First-principles data

formula; case; theory; remark; vibrational frequency in the harmonic approximation [cm^-1]
silicon (100)-(2×1) surface with one OH group and one hydrogen atom per dimer and the groups lined up on one side of the row; gain peak (mostly the umbrella of CH3 bonded to Si) in the infrared difference spectrum (after less before, reacting groups only, field normal to the surface, 20 cm-1 line width) of the step O-H* + SiMe3(NMe2) → O-SiMe3* + HNMe2, cell area 1.2 nm²; r²SCAN+rVV10; the product may have lower forms; 1267
amorphous SiO₂ surface carrying 4.1 × 10¹⁴ OH/cm²; "gain peak (mostly the O-H stretch of hydrogen-bonded OH bonded to Si; the higher in wavenumber of 2 such) in the infrared difference spectrum (after less before, reacting groups only, field normal to the surface, 20 cm-1 line width) of the step O-SiHCl2* + H2O → O-SiHCl(OH)* + HCl (earlier: SiHCl3 binds at O-H and loses Cl as HCl), cell area 1.5 nm²"; r²SCAN+rVV10; "such values missed their lab check in r2SCAN+rVV10; one small patch, and a learned potential made the glass; the product may have lower forms"; 3475